## bare Si(111)-(2×2) surface with adatoms, reaction P(SiH3)3(g) → P(SiH3)2* + SiH3* (dissociative adsorption; P(SiH3)2 goes to the Si adatom and SiH3 to the Si rest atom) at an adatom and the nearest rest atom (bare Si and bare Si), 1.54 nm² cell
r2SCAN+rVV10 results
R(P-Si) in the transition-state geometry, new bond: 2.34 Å
TS distance between the two Si atoms that become bonded: 3.28 Å
d(P–Si) at the TS (bond cleaved): 2.32 Å
lower limit of the transition-state imaginary frequency: 82 cm⁻¹